## rutile IrO2(100)/orthorhombic CaSO4(100) interface
r2SCAN+rVV10 results
remark: this method failed a lab check: work of separation
W_sep: 0.483 J m-2